Calculated properties

Task: estimate the PBEsol result for CdHg4S5 (P3m1) (remark: doubtful).
Answer: E_form -0.26 eV/atom

Task: estimate the PBEsol result for La2MnAlO6 (C2/m, monoclinic).
Answer: E_form -3.05 eV/atom

Q: What does PBE give for Ca2CdCuS4 (P4/mmm, tetragonal)?
A: The E_form is -1.09 eV/atom.

Task: estimate the LDA result for TiNbN2 (Pmm2, orthorhombic) (remark: doubtful: it includes the strain energy of another functional's geometry).
Answer: E_form -1.69 eV/atom

Task: estimate the PET-OMat-S (machine-learned potential) result for TiWSi4 (Amm2, orthorhombic).
Answer: E_form -0.25 eV/atom

Task: estimate the r2SCAN+rVV10 result for SnSi2CGe2 (P3m1, trigonal) (remark: doubtful: it includes the strain energy of another functional's geometry).
Answer: E_form 0.48 eV/atom

Task: estimate the revPBE result for ordered Cd0.4Mg0.6Se0.4Te0.6 (Cm, monoclinic).
Answer: E_form -0.81 eV/atom

Experiment gives Na2Si2O5 (β, P21/c) a formation enthalpy of -589.8 kcal/mol (298 K, form stable up to 951 K).
Task: estimate the r²SCAN result for sodium disilicate (Ccc2, orthorhombic) (remark: doubtful: it includes the strain energy of another functional's geometry).
Answer: E_form -2.74 eV/atom